Calculated properties

According to HSE06 hybrid DFT, Ca3W2N6 in I4/mmm, #139 has a mean atomic volume of 13.5 Å^3/atom.
According to DFT (PBEsol), Ca2AlC4 in I4/mmm has a mean atomic volume of 13.8 Å^3/atom.
According to MACE-MPA-0 (machine-learned potential), Co3GaAl2 in P4/mmm, #123 has a mean atomic volume of 11.7 Å^3/atom.
According to HSE06 hybrid DFT, CuIn2SbSe2 in I-4m2, #119 has a mean atomic volume of 28.1 Å^3/atom.